BiNiO3 (R3) (start: r²SCAN) was studied in DFT (r2SCAN), where its band gap of the r2SCAN starting point for G0W0 equals 0.82 eV.

Within derived from DFT (r2SCAN), ZnGe(NH3)2(S4)S2 (I212121, no. 24) (start: r²SCAN) is found to have a band gap of the r2SCAN starting point for G0W0 of 3.07 eV.

PbFe2O4 (P1, no. 1) (start: r²SCAN) was studied in DFT (r2SCAN), where its band gap of the r2SCAN starting point for G0W0 equals 2.48 eV.

Within DFT (r2SCAN), NiNb2O6 (nickel niobate) (P42/mnm, no. 136) is found to have a band gap of the r2SCAN starting point for G0W0 of 2.25 eV.

LuMg(NO3)5 (P1, no. 1) was studied in derived from DFT (r2SCAN), where its band gap of the r2SCAN starting point for G0W0 equals 4.19 eV.

MnGeO4 (Pmma, no. 51) (start: r²SCAN) was studied in DFT (r2SCAN), where its band gap of the r2SCAN starting point for G0W0 equals 0.63 eV.

AcS2 (P21/c, no. 14) was studied in derived from DFT (r2SCAN), where its band gap of the r2SCAN starting point for G0W0 equals 1.33 eV.

Within derived from DFT (r2SCAN), Li5Cd4Al2VS12 (P2) (start: r²SCAN) is found to have a band gap of the r2SCAN starting point for G0W0 of 1.00 eV.